When an O atom (neighbours Ga at 1.89 Å (which has 4 O), Zn at 1.96 Å (4 O), Zn at 1.99 Å (4 O), Zn at 2.00 Å (4 O)) in glassy InGaZnO4 (melt-quench model no. 6, without defects, 1 eV smearing, energy calibration from the experimental ZnO peak position) is calculated with LAK with a full core hole on r²SCAN geometries (remark: not checked against measurements; a learned potential made the glass), the maximum cross-section σ_max of the 1st of 2 O K-edge absorption peaks is 1.30 Mb and the oxygen K-edge photoabsorption cross section at peak 2 of 2 is 0.46 Mb.